r²SCAN on HSE06 geometries predicts that Au on Hf's site in HfZrO4 in Pc (polar orthorhombic phase, Hf and Zr in alternate (001) planes, charge -2, spin 1/2, about C1 symmetry, nucleus: Zr with 7 O at 2.05 to 2.23 Å, 3.44 Å from the atom with the most spin) (remark: hardly checked against measurements for such a metal; the isotropic part lacks core polarization; in a test radical the isotropic part was over 25% off the all-electron value) has an axial ⁹¹Zr hyperfine coupling b (A∥ = a + 2b) of -0.28 MHz.
r²SCAN on HSE06 geometries predicts that Cl on the O site complexed with Mg on the Zr site (ClO–MgZr) in monoclinic ZrO₂ (charge -2, spin 1/2, on the O site with 3 Zr at a mean 2.09 Å, about C1 symmetry, nucleus: Zr with 7 O at 2.03 to 2.28 Å, 3.98 Å from the atom with the most spin) (remark: hardly checked against measurements for such a metal; the orbital term is left out, and may be large; the isotropic part lacks core polarization; in a test radical the isotropic part was over 25% off the all-electron value) has an axial ⁹¹Zr hyperfine coupling b (A∥ = a + 2b) of 0.95 MHz.